## Lu<sub>3</sub>Pd<sub>2</sub>Ga<sub>9</sub> [Immm, orthorhombic], r2SCAN structure, axes a < b < c
PBEsol results
ρλ along the a axis at constant λ: 29.9 ×10⁻¹⁶ Ω m²
ρ₀λ product along b (constant mean free path approximation): 33.4 ×10⁻¹⁶ Ω m²
(ρ₀λ)_c, constant mean free path: 41.0 ×10⁻¹⁶ Ω m²
resistivity-mean free path product ρλ in the constant-λ approximation (from the orientationally averaged conductivity): 34.2 ×10⁻¹⁶ Ω m²

## Cu<sub>2</sub>Mo<sub>3</sub>Se<sub>4</sub> [P-1, triclinic], r2SCAN structure, axes a < b < c
r²SCAN results
resistivity-mean free path product ρλ in the constant-λ approximation (from the orientationally averaged conductivity): 77.5 ×10⁻¹⁶ Ω m²

## MgZn2-type ZrRe<sub>2</sub>, r2SCAN structure
LAK results
ρλ along the a axis at constant λ: 12.5 ×10⁻¹⁶ Ω m²
(ρ₀λ)_c, constant mean free path: 10.3 ×10⁻¹⁶ Ω m²
resistivity-mean free path product ρλ in the constant-λ approximation (from the orientationally averaged conductivity): 11.7 ×10⁻¹⁶ Ω m²

## Hf<sub>2</sub>Pd<sub>2</sub>In [P4/mbm, tetragonal]
RPBE results
remark: not checked against measurements; the lattice has imaginary phonons at 295 K in one or more functionals
ρλ along the a axis at constant λ: 33.3 ×10⁻¹⁶ Ω m²
(ρ₀λ)_c, constant mean free path: 8.53 ×10⁻¹⁶ Ω m²
direction-averaged ρ₀λ product (constant mean free path approximation): 16.9 ×10⁻¹⁶ Ω m²

## CaAu<sub>2</sub>Ge<sub>2</sub> [I4/mmm, tetragonal], r2SCAN structure
HSE06 results
ρλ along the a axis at constant λ: 17.3 ×10⁻¹⁶ Ω m²
(ρ₀λ)_c, constant mean free path: 10.8 ×10⁻¹⁶ Ω m²
resistivity-mean free path product ρλ in the constant-λ approximation (from the orientationally averaged conductivity): 14.4 ×10⁻¹⁶ Ω m²

## half-Heusler LiInSn [F-43m], r2SCAN structure
HSE06 results
remark: its Fermi surface is small, so slight doping could change this greatly
ρλ at constant λ: 507 ×10⁻¹⁶ Ω m²

## RbTe<sub>2</sub>O<sub>6</sub> [Fd-3m, cubic], r2SCAN structure
r²SCAN results
remark: its Fermi surface is small, so slight doping could change this greatly
ρλ at constant λ: 151 ×10⁻¹⁶ Ω m²

## Na<sub>3</sub>B<sub>20</sub> [Cmmm, orthorhombic], r2SCAN structure, axes c < a < b
LAK results
ρλ along the a axis at constant λ: 22.9 ×10⁻¹⁶ Ω m²
ρ₀λ product along b (constant mean free path approximation): 65.1 ×10⁻¹⁶ Ω m²
(ρ₀λ)_c, constant mean free path: 45.1 ×10⁻¹⁶ Ω m²
resistivity-mean free path product ρλ in the constant-λ approximation (from the orientationally averaged conductivity): 36.9 ×10⁻¹⁶ Ω m²